{"formula": "ordered TiPtGe₀.₅Si₀.₅", "sg": "R3m, rhombohedral", "case": "V_Ge× center (site 2 of 2), 48-atom cell", "xc": "hybrid DFT (HSE06)", "computed max. energy gap near E_F [eV]": 0.508, "computed occupied-unoccupied gap [eV]": 0.000}
{"formula": "La₂PTe", "sg": "R-3m, rhombohedral", "case": "Hᵢ× center, 28-atom cell, from the pure elements", "xc": "hybrid DFT (HSE06)", "remark": "doubtful: it includes the strain energy of another functional's geometry", "defect formation enthalpy ΔH_f [eV]": -0.13}
{"formula": "BaY2O4", "sg": "Fd-3m", "case": "neutral Ba vacancy, 28-atom cell", "xc": "r2SCAN+D3(BJ)", "total spin moment m_s of the cell [μB]": 2, "highest spin moment of any atom [μB]": 0.470}
{"formula": "TiV₂MoN₄", "sg": "P3m1, trigonal", "case": "Sb_Mo center, 1 in 4", "xc": "DFT (PBEsol)", "substitutional energy [eV]": 5.75}
{"formula": "Au₂Cu₂SnBi(100) surface", "sg": "I4mm, tetragonal", "case": "6.3 Å film", "xc": "DFT (PBEsol)", "work function Φ [eV]": 4.49}
{"formula": "La₂FeZnC", "sg": "P4/mmm, tetragonal", "case": "Cd_Zn center, 1 in 6", "xc": "hybrid DFT (HSE06)", "spin polarization around the Fermi energy [%]": 11.22, "total spin moment m_s of the cell [μB]": 12.27, "highest spin moment of any atom [μB]": 2.787}
{"formula": "Sr₂NiPt₅Ga₈", "sg": "I4/mmm, tetragonal", "case": "close pair", "xc": "GAM", "remark": "doubtful", "average DOS within approximately ±0.4 eV of the Fermi level [states/eV per atom]": 0.423}
{"formula": "La2Pd2In", "sg": "P4/mbm", "case": "(100) surface, 7.8 Å film", "xc": "DFT (PBEsol)", "work function Φ [eV]": 2.81}
{"formula": "Sc₂Al₃Ge₂", "case": "(100) thin film, about 10 Å thick (on the ordered crystal's own axes)", "xc": "DFT (LDA)", "average DOS within approximately ±0.2 eV of the Fermi level [states/eV per atom]": 0.574}
{"formula": "ScTaRuFe", "sg": "F-43m, cubic", "xc": "DFT (r2SCAN)", "remark": "doubtful", "average DOS within approximately ±0.4 eV of the Fermi level [states/eV per atom]": 0.305}
{"formula": "AgBS₂", "sg": "P2₁, monoclinic", "xc": "HISS", "conduction-band effective mass [m_0]": 1.51}
{"formula": "ZnC", "sg": "P6₃/mmc, hexagonal", "case": "Ga_Zn center, 25% Ga", "xc": "rVV10", "average DOS within approximately ±0.4 eV of the Fermi level [states/eV per atom]": 0.172}
{"formula": "Ca₂PtP(010) surface", "sg": "Amm2, orthorhombic", "case": "6.4 Å film", "xc": "DFT (r2SCAN)", "average DOS within approximately ±0.2 eV of the Fermi level [states/eV per atom]": 0.578}
{"formula": "NbPd₃Zn₂(110) surface", "sg": "P4/mmm, tetragonal", "case": "4.0 Å film", "xc": "hybrid DFT (HSE06)", "remark": "doubtful: it includes the strain energy of another functional's geometry", "specific surface energy [J/m2]": 1.69}
{"formula": "Ti₇Ni₆(10-11) surface", "sg": "R-3m, rhombohedral", "case": "12.3 Å film", "xc": "HISS", "remark": "doubtful: it includes the strain energy of another functional's geometry", "specific surface energy [J/m2]": 2.32}
{"formula": "CuP2BiSe6", "sg": "R-3", "case": "sheet, 2 layers", "xc": "HSE06+D3", "average nearest-neighbour interatomic distance [Å]": 2.278, "vertical height h between the lowest and highest atoms [Å]": 10.51, "average interlayer distance d [Å]": 7.119}